Calculated properties

With r2SCAN+rVV10, we obtain for the ligand transfer F* + AlCl(CH3)2 → CH3* + AlFCl(CH3), which hands CH3 to a top Hf atom (originally bonded to 5 F and 3 O; already with 1 CH3 in place of as many F) on fluorinated ($\bar{1}$11)-oriented slab of monoclinic HfO$_2$ with 18.3 × 10¹⁴ fluorine atoms per cm² (1.31 nm² cell) (remark: a surface atom is also pulled from its site; the product has a lower form; the starting surface has a lower form; the surface is metastable, as it has a lower form) a bond length of the newly formed C–Hf bond in the product state of 2.16 Å.